First-principles data

Compound & Space group & System & Theory & Density of states within about 0.4 eV of the Fermi level [states/eV per atom] \\
\hline
Mg3Ni2Ga & Fd-3m & Ge substituting for Ga, 1 in 4 & HSE06 hybrid DFT & 0.334 \\
ScPt6In & P4/mmm & - & HSE06 hybrid DFT & 0.470 \\